Task: estimate the r2SCAN result for Y₂Ni₂Zn₃ in C2/m.
Answer: n(Y 4d) per atom summed over filled states 2.5, centroid of the occupied Y 4d PDOS (E_F = 0) -2.28 eV, n(Ni 3d) per atom summed over filled states 9.0, centroid of the occupied Ni 3d PDOS (E_F = 0) -1.92 eV, n(Zn 3d) per atom summed over filled states 9.9 and centroid of the occupied Zn 3d PDOS (E_F = 0) -7.39 eV

Q: What does r2SCAN give for Li₂TlSb in Fm3̄m?
A: The n(Tl 6s) per atom summed over filled states is 1.8, the Tl 6s-band center vs. VBM (occupied states) is -5.91 eV, the n(Tl 6p) per atom summed over filled states is 1.8, the n(Sb 5s) per atom summed over filled states is 1.7, the Sb 5s-band center vs. VBM (occupied states) is -8.81 eV and the n(Sb 5p) per atom summed over filled states is 4.0.